a mean-field microkinetic model on optB88-vdW//rev-vdW-DF2 (worse than guessing on published processes) gives thermal ALD of Co on Co(0001) from Co(acac)2, then O2, then NH3 (doses: 10 Pa for 2 s then 100 Pa for 10 s then 100 Pa for 10 s, with 5 s purges, acac: acetylacetonate) (remark: this model missed its lab check; the model has no sink for the precursor's carbon, so any that stays limits growth; saturation is unsure, as dense layers rebuild the surface; self-limited growth) a net growth per cycle of cobalt at a deposition temperature of 300 °C of 2.5 atoms/nm² and a net growth per cycle of cobalt at a deposition temperature of 400 °C of 2.7 atoms/nm².